First-principles data

Calculations on the gas-phase reaction MgI2 → MgI + I with a collision-limit estimate on CCSD(T)//PBE0-D3(BJ) (remark: not checked against measurements) yield a log10 k∞ (s⁻¹), upper bound, 200 °C of -19.3, a log10 k∞ (s⁻¹), upper bound, 300 °C of -13.1 and a log10 k∞ (s⁻¹), upper bound, 400 °C of -8.7.
Calculations on the gas-phase reaction SbH2(SMe) → SbH2 + SMe with a collision-limit estimate on CCSD(T)//PBE0-D3(BJ) (remark: not checked against measurements) yield a log10 k∞ (s⁻¹), upper bound, 200 °C of -7.4, a log10 k∞ (s⁻¹), upper bound, 300 °C of -3.1 and a log10 k∞ (s⁻¹), upper bound, 400 °C of 0.0.
Calculations on the gas-phase reaction BiCl2(NHtBu) → BiCl2 + NHtBu with a collision-limit estimate on CCSD(T)//PBE0-D3(BJ) (remark: not checked against measurements) yield a log10 k∞ (s⁻¹), upper bound, 200 °C of -4.9, a log10 k∞ (s⁻¹), upper bound, 300 °C of -0.6 and a log10 k∞ (s⁻¹), upper bound, 400 °C of 2.5.
Calculations on the gas-phase reaction Al(iPr)Cl2 → AlCl2 + iPr with a collision-limit estimate on PBE0-D3(BJ) (remark: not checked against measurements) yield a log10 k∞ (s⁻¹), upper bound, 200 °C of -12.5, a log10 k∞ (s⁻¹), upper bound, 300 °C of -7.0 and a log10 k∞ (s⁻¹), upper bound, 400 °C of -3.1.
Calculations on the gas-phase reaction V(NtBu)Cl3 → V(NtBu)Cl2 + Cl with a collision-limit estimate on CCSD(T)//PBE0-D3(BJ) (remark: not checked against measurements) yield a log10 k∞ (s⁻¹), upper bound, 200 °C of -19.7, a log10 k∞ (s⁻¹), upper bound, 300 °C of -13.1 and a log10 k∞ (s⁻¹), upper bound, 400 °C of -8.5.
Calculations on the gas-phase reaction Ge(MeCp)2 → Ge(MeCp) + MeCp with a collision-limit estimate on ωB97M-V//PBE0-D3(BJ) (remark: not checked against measurements) yield a log10 k∞ (s⁻¹), upper bound, 200 °C of -8.5, a log10 k∞ (s⁻¹), upper bound, 300 °C of -3.4 and a log10 k∞ (s⁻¹), upper bound, 400 °C of 0.1.
Calculations on the gas-phase reaction SnCl3(NMe2) → SnCl2(NMe2) + Cl with a collision-limit estimate on r2SCAN-D4//PBE0-D3(BJ) (remark: not checked against measurements) yield a log10 k∞ (s⁻¹), upper bound, 200 °C of -16.0, a log10 k∞ (s⁻¹), upper bound, 300 °C of -10.1 and a log10 k∞ (s⁻¹), upper bound, 400 °C of -6.0.
With a collision-limit estimate on CCSD(T)//PBE0-D3(BJ), we obtain for the gas-phase reaction MoCl5(NMe2) → MoCl5 + NMe2 (remark: not checked against measurements) a log10 k∞ (s⁻¹), upper bound, 200 °C of 1.6, a log10 k∞ (s⁻¹), upper bound, 300 °C of 4.7 and a log10 k∞ (s⁻¹), upper bound, 400 °C of 6.9.